Calculated properties

crystal & space group & functional & r2SCAN electron-phonon coupling constant λ at a doping of 0.1 holes per atom & Allen–Dynes log-average phonon frequency (0.1 holes/atom, r2SCAN) [meV] & anisotropic T$_{c}$ at a doping of 0.1 holes per atom (r2SCAN) [K] & r2SCAN T$_{c}$ for p-type doping of 0.1 holes per atom [K] \\
\hline
GaGeBr & Cmcm, No. 63 & r2SCAN meta-GGA & 0.62 & 12.5 & 5.5 & 3.1 \\
ZnIn$_{2}$SnP$_{4}$ & I$\bar{4}$2m, No. 121 & r2SCAN meta-GGA & 0.25 & 15.6 & 0.0 & 0.0 \\